Task: estimate the MACE-MPA-0 (machine-learned potential) result for AgInGeSe4 [No. 82] (ε_[001] = +0.5%, uniaxial) (remark: without LO-TO splitting).
Answer: highest Γ-point phonon frequency 233 1/cm

Task: estimate the r²SCAN+D3(BJ) result for AuGaSSe [P63mc] (remark: without LO-TO splitting).
Answer: highest Γ-point phonon frequency 310 1/cm